DFT results

Compound	System	Theory	Remark	Result
freestanding (010)-oriented monoclinic ZrO2 (P21/c) thin film with a thickness of 6 cation layers	with 2 HCl taken up on each face per 27 Å² cell	one-shot HSE06 on r2SCAN+rVV10 orbitals and geometries	not checked against measurements; sensitive to the arrangement of H; the k-mesh can miss a band edge	E_vac − E_VBM averaged over both surfaces 8.58 eV; Eea averaged over the two sides 3.94 eV; calculated energy band gap (counting any surface states) 4.64 eV
isolated slab with 8 metal-atom layers built from bulk P42/nmc Hf0.5Zr0.5O2 in the (112) orientation	indexed on a 3.6 × 3.6 × 5.2 Å cell, Hf and Zr in alternate planes, with 1 × (O replaced by NH) on each face per 37 Å² cell	one-shot HSE06 on r2SCAN+rVV10 orbitals and geometries	this method missed its lab check; it may have no barrier to the lower form; sensitive to the arrangement of H; only metastable; the k-mesh can miss a band edge	ionisation potential from the bulk valence band maximum at the higher-vacuum-level face 7.94 eV; ionisation potential from the bulk valence band maximum at the lower-vacuum-level face 7.25 eV
a free-standing (-101) film of 8 cation layers cut from monoclinic (P21/c) HfO2	with 1 HF taken up on each face per 35 Å² cell	one-shot HSE06 on r2SCAN+rVV10 orbitals and geometries	this method missed its lab check; sensitive to the arrangement of H; the k-mesh can miss a band edge	average bulk-referenced IP of the two surfaces 8.41 eV
free-standing (101)-oriented anatase TiO2 film (I41/amd, 4 cation layers thick)	2×1 cell, with 2 HF taken up on each face per 39 Å² cell	r2SCAN+rVV10	the same calculation in HSE06 missed its lab check; sensitive to the arrangement of H; the k-mesh can miss a band edge	average bulk-referenced IP of the two surfaces 7.85 eV
6-cation-layer free-standing (0001) slab of hexagonal wurtzite ZnO (P63mc)	2×2 cell, with 2 × (F⁻ added on the positive face and H⁺ added on the negative face) per 36 Å² cell	one-shot HSE06 on r2SCAN+rVV10 orbitals and geometries	this method missed its lab check; sensitive to the arrangement of H; the k-mesh can miss a band edge	depth of the bulk valence band maximum below the vacuum level of the positive polar face 7.99 eV; IP (bulk VBM, P⁻ surface) 5.90 eV
a free-standing (001) film of 4 cation layers cut from α-PbO2-type (Pbcn) SnO2	indexed on a 4.7 × 5.7 × 5.2 Å cell, bare	one-shot HSE06 on r2SCAN+rVV10 orbitals and geometries	this method missed its lab check; it may have no barrier to the lower form; only metastable; the k-mesh can miss a band edge	ionisation potential from the bulk valence band maximum at the higher-vacuum-level face 9.34 eV; ionisation potential from the bulk valence band maximum at the lower-vacuum-level face 9.16 eV
isolated MgO(100) slab of 7 cation planes built from the B1 (Fm-3m) phase	3×3 cell, bare	one-shot HSE06 on r2SCAN+rVV10 orbitals and geometries	not checked against measurements; the k-mesh can miss a band edge	E_vac − E_VBM averaged over both surfaces 6.25 eV; Eea averaged over the two sides 1.16 eV; calculated energy band gap (counting any surface states) 5.09 eV
a free-standing (0001) film of 4 cation layers cut from wurtzite (P63mc) AlN	2×2 cell, with 3 × (F⁻ added on the positive face and H⁺ added on the negative face) per 33 Å² cell	r2SCAN+rVV10	not checked against measurements; sensitive to the arrangement of H; the k-mesh can miss a band edge	ionization potential (IP) on the positive-polarization side 9.22 eV; ionization energy (IE) at the face with negative polarization charge 4.35 eV; P+ surface electron affinity 5.65 eV; electron affinity E_vac − EC on the side with negative bound polarization charge 0.78 eV; calculated energy band gap (counting any surface states) 3.57 eV
4-cation-layer free-standing (001) slab of α-PbO2-structured GeO2 (Pbcn)	indexed on a 4.3 × 5.3 × 4.8 Å cell, bare	one-shot HSE06 on r2SCAN+rVV10 orbitals and geometries	not checked against measurements; it may have no barrier to the lower form; only metastable; the k-mesh can miss a band edge	E_vac − E_VBM averaged over both surfaces 9.03 eV; Eea averaged over the two sides 5.82 eV; calculated energy band gap (counting any surface states) 3.21 eV
unsupported ultrathin film of alpha-phase Ga2O3 (corundum, R-3c) consisting of 7 cation layers parallel to (01-12)	indexed on a 5.0 × 5.0 × 13.4 Å cell, bare	r2SCAN+rVV10	the same calculation in HSE06 missed its lab check; the k-mesh can miss a band edge	ionisation potential from the bulk valence band maximum at the higher-vacuum-level face 8.64 eV; ionisation potential from the bulk valence band maximum at the lower-vacuum-level face 7.32 eV